Calculated properties

Within rVV10, PdSnSeS2 in C2/m (remark: without LO-TO splitting) is found to have a highest optical phonon frequency at Γ of 341 1/cm.

Within GAM, YAlO3 in P3m1 (-2% biaxial strain parallel to (0001)) is found to have an elastic strain energy of 10.57 meV/atom and a mean in-plane stress σ∥ (positive = tensile) of -6.403 GPa.

MoN2 in P-6m2 (-1% biaxial strain parallel to (0001)) was studied in B1WC, where its elastic strain energy equals 4.535 meV/atom and its mean in-plane stress σ∥ (positive = tensile) equals -7.442 GPa.

Within PBEsol, Li2ZnSiS2Te2 in C2 is found to have an E_form of -0.7 eV atom⁻¹.

Within PBEsol, KGeSb in R3m is found to have a K0 of 28 GPa.

Within MACE-MPA-0 (machine-learned potential), LiZn2GaO4 in I-42m is found to have a volume of 12 Å3/atom.

Within r²SCAN+D3(BJ)-ATM, In2AlGa3P6 in P1 is found to have a mh* (harmonic average over directions) of 0.240 m₀.

HfSnO4 in I-4m2 (-0.8% biaxial strain in the (110) plane) was studied in r²SCAN, where its frequency of the lowest Γ-point optical mode (negative values denote imaginary frequencies) equals 130.8 1/cm, its lattice thermal conductivity (κxx + κyy + κzz)/3 at 300 K equals 22.12 W/m-K, its 300 K lattice thermal conductivity (LTC) transverse to the c axis equals 26.91 W/m-K, its κL along the c axis at 300 K equals 12.55 W/m-K and its average κL at 300 K (isotopically pure) equals 22.42 W/m-K.

Within PBEsol, GeSnSe2 in P4/mmm (remark: without LO-TO splitting) is found to have a highest optical phonon frequency at Γ of 122 1/cm.

Zr2TiTe6 in C2/m was studied in rev-vdW-DF2, where its volume equals 30 Å3/atom.

MnCu2SnTe3Se in Cm was studied in r²SCAN, where its volume equals 28 Å3/atom.

Cs2HgGeCl6 in Fm-3m was studied in PBEsol, where its mh* (harmonic average over directions) equals 0.467 m₀, its modulus of rigidity (Hill average) equals 12.25 GPa, its E_Hill equals 32.70 GPa, its elastic constant C11 equals 52.72 GPa and its elastic constant C12 equals 23.00 GPa.

WGe2 in P6222 was studied in SG4, where its E_form equals 0.0 eV atom⁻¹.

Within HSE06, β-MoGe2 is found to have a frequency of the lowest Γ-point optical mode (negative values denote imaginary frequencies) of 190.2 1/cm.

Na2Li2SnO4 in C2/m (-1.5% uniaxial strain parallel to [100]) was studied in HSE06, where its calculated energy band gap equals 3.9 eV.

Within r²SCAN+rVV10, Mg4Au4GaHg3 in P-43m (remark: doubtful: it includes the strain energy of another functional's geometry) is found to have an E_form of -0.3 eV atom⁻¹.

BaAu2Si2 in I4/mmm was studied in r²SCAN, where its E_form equals -0.5 eV atom⁻¹.

Within rVV10, TiTaNi2Si2 in Amm2 is found to have an E_form of -0.3 eV atom⁻¹.

Within HSE06, NiPtAs2 in P-3m1 is found to have a θD from elastic constants of 264.4 K.

Ti4PdInC2 in P-6m2 was studied in r²SCAN, where its E_form equals -0.8 eV atom⁻¹.

Within PBEsol, Ga2PbTe4 in C2/m (remark: without LO-TO splitting) is found to have a highest optical phonon frequency at Γ of 234 1/cm.

ZnCdSn2P2As2 in C2 (under uniaxial strain of +3% in the [001] direction, other dimensions fixed) was studied in r²SCAN (remark: without LO-TO splitting), where its highest optical phonon frequency at Γ equals 316 1/cm.

wurtzite MgTe in P63mc (-1% uniaxial strain along [11-20]) was studied in r²SCAN, where its elastic strain energy equals 0.400 meV/atom and its uniaxial stress (tension positive) equals -0.379 GPa.

Within PET-OMat-S (machine-learned potential), MoRuIrO6 in P3m1 (+1% biaxial strain parallel to (0001)) is found to have a frequency of the lowest Γ-point optical mode (negative values denote imaginary frequencies) of 144.1 1/cm.

Within PBEsol, Ga3B4As7 in R3m is found to have an E_form of 0.0 eV atom⁻¹.

Within SevenNet-0 (machine-learned potential), RuCu2Al in F-43m is found to have an E_form of -0.1 eV atom⁻¹.

CdZn3Se2Te2 in R3m was studied in r²SCAN+rVV10, where its volume equals 27 Å3/atom.

La2Pb2SO3Cl2 in Pm was studied in r²SCAN+rVV10, where its E_form equals -2.3 eV atom⁻¹.

Hf4Nb4InSn in Cmmm was studied in PBEsol, where its θD from elastic constants equals 259.8 K.

Mg3Zn2O5 in R-3m (+0.8% biaxial strain in the (0001) plane) was studied in PBEsol (remark: without LO-TO splitting), where its highest optical phonon frequency at Γ equals 636 1/cm.

Within r²SCAN, InAl3N2As2 in P3m1 is found to have a volume of 17 Å3/atom.

HfCu2 in P6/mmm was studied in TM, where its volume equals 15 Å3/atom.